Calculated properties

| Crystal | System | Theory | Closest magnesium–selenium distance, charge state -1 [Å] | Mg off-site displacement, q = -1 [Å] |
|---|---|---|---|---|
| α-bismuth selenide | Mg dopant on a Bi site (Mg_Bi) | DD-RSH-CAM | 2.71 | 0.12 |